Computed values

* clean (100) surface of silicon with buckled dimers in a p(2×2) arrangement, one impact of a neutral 25 eV Ne atom, incident along the normal, on a line that passes 1.79 Å from Si at the top and 0.84 Å from Si 1.4 Å below the top, slab at 0 K, at the moment of the greatest force on the projectile: r2SCAN+rVV10 on r2SCAN geometries (remark: not checked against measurements; one trajectory, not a mean) potential energy relative to the slab at rest and the projectile at infinity 8.39 eV